Computed values

Task: estimate the DFT-r2SCAN result for the (013) surface of ZrCuSn in Pnma.
Answer: workfunction 4.20 eV

Task: estimate the DFT-r2SCAN result for a Hf$_{3}$Zn$_{5}$(111) slab in Cmcm, orthorhombic.
Answer: workfunction 4.26 eV

Q: What does DFT-r2SCAN give for a Li$_{2}$Mg$_{3}$Si$_{2}$(01$\bar{1}$5) slab in R$\bar{3}$m, rhombohedral?
A: The workfunction is 3.62 eV.

Q: What does DFT-r2SCAN give for a Ti$_{2}$In(0001) slab in P$\bar{3}$m1, trigonal?
A: The workfunction is 3.69 eV.

Q: What does DFT-r2SCAN give for a Zr$_{5}$S$_{2}$(100) slab in C2/c, monoclinic?
A: The workfunction is 3.36 eV.

Q: What does DFT-r2SCAN give for a ZrVMo(211) slab in Imma, orthorhombic?
A: The workfunction is 3.78 eV.

Q: What does DFT-r2SCAN give for a Fe$_{3}$Co$_{4}$Al(112) slab in P4/mmm, tetragonal?
A: The workfunction is 4.86 eV.

Task: estimate the DFT-r2SCAN result for the (010) surface of LaNiGa in Pnma (no spin).
Answer: workfunction 3.22 eV

Task: estimate the DFT-r2SCAN result for an Y$_{2}$CoRu$_{3}$(01$\bar{1}$5) slab in R$\bar{3}$m, rhombohedral.
Answer: workfunction 3.62 eV

Task: estimate the DFT-r2SCAN result for a Fe$_{5}$Co$_{4}$(110) slab in I4/mmm, tetragonal.
Answer: workfunction 4.93 eV

Q: What does DFT-r2SCAN give for a Fe$_{8}$Co$_{2}$Ga(112) slab in C2/m, monoclinic?
A: The workfunction is 4.81 eV.

Task: estimate the DFT-r2SCAN result for the (130) surface of Hf3MnN in Cmcm.
Answer: workfunction 4.03 eV

Q: What does DFT-r2SCAN give for the (111) surface of NiSi2 in Fm-3m (no spin)?
A: The workfunction is 4.66 eV.
Experimentally, NiSi2 (Fm-3m) has a work function of 5.03 eV.

Q: What does DFT-r2SCAN give for a NbNi$_{15}$Sb$_{4}$(111) slab in P4/mmm, tetragonal?
A: The workfunction is 4.52 eV.

Task: estimate the DFT-r2SCAN result for a LuNiGa(210) slab in Pnma, orthorhombic (no spin).
Answer: workfunction 3.68 eV

Q: What does DFT-r2SCAN give for a Hf$_{3}$Se$_{4}$(21$\bar{3}$0) slab in P6$_{3}$/m, hexagonal?
A: The workfunction is 4.31 eV.